DFT results

orthorhombic SrCaNi2Ag2Si4 (space group C222, orthorhombic) by LDA (VWN) (remark: doubtful: it includes the strain energy of another functional's geometry) => energy of mixing from CaNiAgSi2 and SrNiAgSi2 in the I-4m2 structure 4.063 meV/atom